Calculations on an isolated pair of neutral O and Pt atoms (lowest electronic state found, spin-unrestricted) with scalar-relativistic r²SCAN yield a twice the total spin projection (2S_z) at 0.5 Å of 2, a twice the total spin projection (2S_z) at 0.6 Å of 2, a twice the total spin projection (2S_z) at 0.7 Å of 2, a twice the total spin projection (2S_z) at 0.8 Å of 2, a twice the total spin projection (2S_z) at 0.9 Å of 2 and a twice the total spin projection (2S_z) at 1 Å of 2.